First-principles data

Compound; System; Method; Remark; Result
a free-standing (011) film of 8 cation layers cut from monoclinic (P21/c) Hf0.5Zr0.5O2; Hf and Zr in alternate planes, with 3 HF taken up on each face per 38 Å² cell; r2SCAN+rVV10; "not checked against measurements; sensitive to the arrangement of H"; "effective coordination number in cation layer 1 (counted from the face with the higher vacuum level) 6.4; effective coordination number in cation layer 2 (counted from the face with the higher vacuum level) 6.5; effective coordination number in cation layer 3 (counted from the face with the higher vacuum level) 6.6; effective coordination number in cation layer 4 (counted from the face with the higher vacuum level) 6.6; effective coordination number in cation layer 5 (counted from the face with the higher vacuum level) 6.6; effective coordination number in cation layer 6 (counted from the face with the higher vacuum level) 6.6"
10-cation-layer free-standing slab of F-43m zinc blende ZnO bounded by (110) faces; indexed on a 4.5 × 4.5 × 4.5 Å cell, 2×2 cell, with 3 HF taken up on each face per 58 Å² cell; r2SCAN+rVV10; not checked against measurements; "effective coordination number in cation layer 1 (counted from the surface, mean of both faces) 4.3; effective coordination number in cation layer 2 (counted from the surface, mean of both faces) 4.0; effective coordination number in cation layer 3 (counted from the surface, mean of both faces) 4.0; effective coordination number in cation layer 4 (counted from the surface, mean of both faces) 4.0; effective coordination number in cation layer 5 (counted from the surface, mean of both faces) 4.0"
free-standing fluorite-type CeO₂ (Fm-3m) nanosheet with (110) faces and 8 cation layers; with 2 NH3 taken up on each face per 42 Å² cell; r2SCAN+rVV10; not checked against measurements; "effective coordination number in cation layer 1 (counted from the surface, mean of both faces) 6.0; effective coordination number in cation layer 2 (counted from the surface, mean of both faces) 8.0; effective coordination number in cation layer 3 (counted from the surface, mean of both faces) 7.9; effective coordination number in cation layer 4 (counted from the surface, mean of both faces) 8.0"
a free-standing (0001) film of 6 cation layers cut from wurtzite (P63mc) GaN; 2×2 cell, with 2 × (Cl⁻ added on the positive face and H⁺ added on the negative face) per 35 Å² cell; r2SCAN+rVV10; not checked against measurements; "effective coordination number in cation layer 1 (counted from the polarization's positive face) 3.6; effective coordination number in cation layer 2 (counted from the polarization's positive face) 3.8; effective coordination number in cation layer 3 (counted from the polarization's positive face) 3.9; effective coordination number in cation layer 4 (counted from the polarization's positive face) 3.9; effective coordination number in cation layer 5 (counted from the polarization's positive face) 3.9; effective coordination number in cation layer 6 (counted from the polarization's positive face) 3.8"